{"formula": "quartz (silicon(IV) oxide)", "sg": "P3₂21", "case": "Re substituting for Si, total magnetic moment 1 μB for q = +2 and 2 μB for q = +1", "xc": "HSE06", "charge-state transition level (2+/+) referenced to the VBM [eV]": 1.58, "charge-state transition level (2+/+) under the CBM [eV]": 6.25}
{"formula": "the aqueous oxidation of the Si-Sn bond of SiH2(OH)-SnH3 (a cluster model of SiGeSn) by peracetic acid", "case": "3 further explicit waters, etchant at 1 mol/L, multistep oxidation", "xc": "ωB97M-V/SMD//B3LYP-D4", "remark": "this method missed its lab check", "reactant-complex free energy at 25 °C, referenced to the free reactants [kJ/mol]": 15.4, "Gibbs free energy of the first transition state (Si-O bond formation and 2 H transfers) relative to the separated reactants at 25 °C [kJ/mol]": 63.3, "free energy of the adduct intermediate relative to the isolated reactants at 25 °C [kJ/mol]": 60.6, "Gibbs free energy of TS2 (Sn–O bond formation, Si–Sn and O–O bond cleavage, H transfer) relative to the separated reactants at 25 °C [kJ/mol]": 72.7, "free energy of the product complex with respect to the isolated reactants at 25 °C [kJ/mol]": -448.1}
{"formula": "indium zinc oxide (amorphous, 1 In per 3 Zn)", "case": "Zn atom (bonded to 4 O; 3.03 Å from the defect) at interstitial H (charge +1; as a hydroxyl; nearest metals Zn at 2.2 Å, Zn at 2.3 Å, In at 2.7 Å, In at 2.8 Å and Zn at 2.9 Å)", "xc": "LAK on r²SCAN geometries", "remark": "such values missed their lab check; a learned potential made the glass", "C_Q(⁶⁷Zn) [MHz]": 22.5}
{"formula": "the reaction N2O* → N2* + O* on Ru(0001) precovered with 7.9 CO per nm²", "case": "1.02 nm² cell", "xc": "RPBE//rev-vdW-DF2", "remark": "not checked against measurements", "surface reaction energy ΔE, each adsorbate in its own cell [eV]": -2.13}
{"formula": "Si₀.₅Ge₀.₅(100)-(2×1) with the dangling bond of every dimer atom saturated by one H", "case": "surface Si atom (bonded to H and 2 Ge, and to O of the adsorbate; 0.6 Å above the adsorbate-free surface's top heavy atom) beside reacted O2 (inserted into a surface Si-Si bond), coverage 0.82 × 10¹⁴ cm⁻²", "xc": "PBEsol ΔSCF on r²SCAN+rVV10 geometries", "remark": "one random arrangement of the alloy; other products may be lower", "Si 2p3/2 XPS peak position on a binding-energy scale zeroed at the adsorbate-free surface's vacuum level and calibrated with one measured line [eV]": 104.92, "Si 2p3/2 relative binding energy (substrate line set to zero) [eV]": 0.84}
{"formula": "fcc Cu(111) / Al2Mo-terminated R-3c Al5Mo(0001) junction", "case": "from bottom to top, interface supercell of 4:1 surface cells, strain no more than 1.6%, close-packed rows 28° off those of the crystal before", "xc": "r2SCAN", "remark": "this method missed its lab check; an idealized interface", "W_adh, Al₅Mo on Cu [J m⁻²]": 2.97}
{"formula": "yttrium aluminum garnet (Y₃Al₅O₁₂)", "case": "interstitial Si, growth conditions chosen to minimise the dopant's formation energy, Si chemical potential 0 eV referenced to the element", "xc": "r²SCAN with HSE06 band edges", "remark": "a lower state may be missing; not checked against measurements", "charge-state +2 formation energy (EF at the VB maximum) [eV]": -2.49, "charge-state +1 formation energy (EF at the VB maximum) [eV]": 3.02, "charge-state 0 formation energy (EF at the VB maximum) [eV]": 7.90}
{"formula": "cluster of 2 Ir atoms on Ir(111)", "case": "no chemical reaction with the support", "xc": "r²SCAN+rVV10", "remark": "this method missed its lab check", "energy of the heaped or upright form less the flat-lying form [eV]": 2.28}